ωB97M-V//ωB97X-D3(BJ) gives the gas-phase dissociation ZrCp(NMe2)⁻ → ZrCp + NMe2⁻ (remark: not checked against measurements; a ground state's spin is unsure) a ΔE of dissociation at 0 K of 3.56 eV. ωB97M-V//ωB97X-D3(BJ) predicts that the gas-phase dissociation AlMe(NCO)⁻ → Al(NCO) + CH3⁻ (remark: not checked against measurements) has a ΔE of dissociation at 0 K of 2.95 eV. ωB97M-V//ωB97X-D3(BJ) gives the gas-phase dissociation acnac⁺ (rearranged) → CH3CCHC(O)CH3 + NMe⁺ (rearranged) (parent molecule: the neutral radical of the 4-methylamino-3-penten-2-onato ligand) (remark: not checked against measurements) a ΔE of dissociation at 0 K of 5.64 eV. ωB97M-V//ωB97X-D3(BJ) predicts that the gas-phase dissociation V(O)Me2⁻ → VMe2⁻ + O (remark: not checked against measurements; unsure, as CCSD(T) disagrees) has a ΔE of dissociation at 0 K of 7.32 eV. ωB97M-V//ωB97X-D3(BJ) predicts that the gas-phase dissociation Ge(NMe2)⁺ → Ge + NMe2⁺ (remark: not checked against measurements; an atom's spin-orbit lowering may be too small; a ground state's spin is unsure; the ion is taken intact, though it has a lower isomer) has a ΔE of dissociation at 0 K of 5.56 eV. ωB97M-V//ωB97X-D3(BJ) gives the gas-phase dissociation RuF2Cl2⁺ → RuFCl2⁺ + F (remark: not checked against measurements; a ground state's spin is unsure) a ΔE of dissociation at 0 K of 2.78 eV. ωB97M-V//ωB97X-D3(BJ) gives gas-phase fragmentation of the Ru(CO)₂(PF₃)⁻ anion to Ru(CO)₂⁻ and neutral PF₃ (remark: not checked against measurements) a ΔE of dissociation at 0 K of 2.26 eV. ωB97M-V//ωB97X-D3(BJ) predicts that the gas-phase I-loss channel [GaI₃]⁺ → [GaI₂]⁺ + I (remark: not checked against measurements) has a ΔE of dissociation at 0 K of 0.75 eV. ωB97M-V//ωB97X-D3(BJ) predicts that the gas-phase dissociation AlMe2(Me-amd)⁻ → AlMe2⁻ + Me-amd (Me-amd: N,N'-dimethylacetamidinato) (remark: not checked against measurements; the ion is at best metastable; a dipole-bound anion wouldn't show in this basis) has a ΔE of dissociation at 0 K of 3.56 eV. ωB97M-V//ωB97X-D3(BJ) predicts that the gas-phase dissociation c-C4H2F6⁻ (much stretched) → C4HF6⁻ (SMILES FC1(F)[CH]C(F)(F)C1(F)F) + H (parent molecule: 1,1,2,2,3,3-hexafluorocyclobutane) (remark: not checked against measurements; the ion is at best metastable) has a ΔE of dissociation at 0 K of 0.99 eV. ωB97M-V//ωB97X-D3(BJ) predicts that the gas-phase dissociation GeCpMe3⁻ (in loosely held pieces) → GeMe3 + Cp⁻ (remark: not checked against measurements; the ion is at best metastable) has a ΔE of dissociation at 0 K of 0.44 eV. ωB97M-V//ωB97X-D3(BJ) gives the dissociation of Ni(PF₃)₃⁺ into Ni(PF₃)₂ and PF₃⁺ in the gas phase (remark: not checked against measurements; the double hybrid and the other functionals disagree) a ΔE of dissociation at 0 K of 5.09 eV.